Task: estimate the SevenNet-0 (machine-learned potential) result for cubic AlCu (#221) (CsCl-type before relaxation).
Answer: formation energy -0.19 eV/atom
As measured, AlCu (C2/m) has a formation enthalpy of -9.5 kcal/mol, or -0.206 eV/atom (298 K).

Task: estimate the GGA-PBEsol result for orthorhombic BaSrF$_{2}$Cl$_{2}$ (#74).
Answer: theoretical band gap 5.52 eV

Q: What does GGA-PBE give for orthorhombic ScAlN$_{2}$ (#59)?
A: The density is 4.123 g/cm³, the mean distance to the nearest neighbour is 2.088 Å, the lattice constant a is 3.025 Å, the lattice constant b is 4.405 Å, the lattice constant c is 6.042 Å and the mean distance from the Al site to its 6 nearest neighbours is 2.111 Å.

Task: estimate the GGA-PBEsol result for rhombohedral CrGaO$_{3}$ (#155).
Answer: largest spin moment on one atom 2.647 μB

Q: What does RPBE give for InGaSTe (Pmn21) (+3% uniaxial strain along [100])?
A: The electron effective mass is 0.24 m_e.

Task: estimate the PBE+D3(BJ) result for ZnB2I8 (P-3m1).
Answer: lattice constant a 7.524 Å, lattice constant c 8.579 Å, density 4.352 g/cm³ and mean distance to the nearest neighbour 2.303 Å

Q: What does r²SCAN give for cubic FePb$_{2}$TaO$_{6}$ (#225) (in the ScPb$_{2}$TaO$_{6}$ lattice)?
A: The magnetic moment is 0.50 μB/atom.

Task: estimate the GGA-PBEsol result for monoclinic YSc$_{2}$AlN$_{4}$ (#6) (in the YGa$_{2}$AlN$_{4}$ lattice).
Answer: theoretical smallest direct gap 2.353 eV

Task: estimate the GGA-PBE result for orthorhombic SrPbHf$_{2}$Se$_{6}$ (#38).
Answer: electron effective mass 0.40 m_e

Q: What does GGA-PBE give for cubic NbC (niobium carbide) (#216) (+1.5% uniaxial deformation along [111], cell otherwise fixed)?
A: The mean distance to the nearest neighbour is 2.099 Å, the shortest distance from C to its first shell of neighbours is 2.099 Å and the longest distance from C to its first shell of neighbours is 2.109 Å.

Task: estimate the LAK result for Ni3Al (Fm-3m) (on the lattice of Ni3Sn) (remark: doubtful).
Answer: density of states within about 0.2 eV of the Fermi level 1.192 states/eV per atom and spin polarisation near the Fermi level -59.17 %

Task: estimate the DFT-LDA result for trigonal ZrNbN$_{2}$ (#156) (remark: doubtful: it includes the strain energy of another functional's geometry).
Answer: formation energy -2.00 eV/atom

Task: estimate the GGA-PBEsol result for tetragonal Zr$_{2}$GeSiO$_{8}$ (#82).
Answer: volume 10.1 Å³/atom

Q: What does rev-vdW-DF2 give for orthorhombic Tl$_{2}$ClI (#38) (-2.4% equibiaxial strain in (001))?
A: The theoretical smallest direct gap is 1.709 eV.

Task: estimate the GGA-PBEsol result for tetragonal InGa$_{2}$As$_{3}$ (#119) (+1.6% equibiaxial strain in (001)).
Answer: strain normal to the (001) plane -1.592 %

Task: estimate the GGA-PBEsol result for W3MoO12 (P4/mmm) (-3% uniaxial strain along [001]).
Answer: mean transverse strain 0.221 %